Calculated properties

When a surface Al atom (bonded to 3 O and Cl; 2.1 Å below the surface's top heavy atom; one of 7 alike) of chlorinated α-Al2O3(0001), with 5.1 terminal Cl and 5.1 bridging OH per nm² is calculated with HSE06 ΔSCF on r²SCAN+rVV10 geometries (remark: its lab check passed, but had no case like this; its calibration, in a metal, may not carry over), the vacuum-referenced Al 2p3/2 core-level binding energy calibrated against one experimental peak is 81.18 eV.